formula & symmetry & functional & result \\
\hline
rubidium dititanate (Rb$_2$Ti$_2$O$_5$) & C2/m, monoclinic & DFT-r2SCAN & density ρ 3.85 g/cm3; decomposition energy ΔE$_d$ (compound minus competing phases) -19 meV per atom; cohesion energy 5.69 eV per atom \\
TaCuZn & Imma, orthorhombic & DFT-PBE & density ρ 11.90 g/cm3; decomposition energy ΔE$_d$ (compound minus competing phases) 67 meV per atom; cohesion energy 4.26 eV per atom; N(E$_F$) 1.17 per eV per atom \\
Au2CuAl & Fm-3m & DFT-r2SCAN & density ρ 13.31 g/cm3; decomposition energy ΔE$_d$ (compound minus competing phases) -19 meV per atom; cohesion energy 3.84 eV per atom; N(E$_F$) 0.25 per eV per atom \\
CdBr$_2$Cl$_4$ & P2/m, monoclinic & DFT-PBE & density ρ 2.97 g/cm3; decomposition energy ΔE$_d$ (compound minus competing phases) 62 meV per atom; cohesion energy 1.79 eV per atom \\
ordered Hf$_{0.5}$Ti$_{0.5}$N & I4$_1$/amd, tetragonal & DFT-PBE & density ρ 9.79 g/cm3; decomposition energy ΔE$_d$ (compound minus competing phases) 24 meV per atom; cohesion energy 7.23 eV per atom; N(E$_F$) 0.40 per eV per atom \\
AcSbTe & I4/mmm & DFT-r2SCAN & density ρ 7.68 g/cm3; decomposition energy ΔE$_d$ (compound minus competing phases) 19 meV per atom; cohesion energy 4.25 eV per atom; N(E$_F$) 0.17 per eV per atom \\
SrAg$_2$ZrF$_8$ & I4/mmm, tetragonal & DFT-r2SCAN & density ρ 5.25 g/cm3; decomposition energy ΔE$_d$ (compound minus competing phases) 46 meV per atom; cohesion energy 4.81 eV per atom \\
Sc2TcAu & Fm-3m & DFT-r2SCAN & density ρ 9.02 g/cm3; decomposition energy ΔE$_d$ (compound minus competing phases) 62 meV per atom; cohesion energy 4.98 eV per atom; N(E$_F$) 0.31 per eV per atom \\